Within r²SCAN+rVV10, Tl3Sc3HfSe8 (R-3m, rhombohedral) is found to have a computed band gap of 0.7 eV.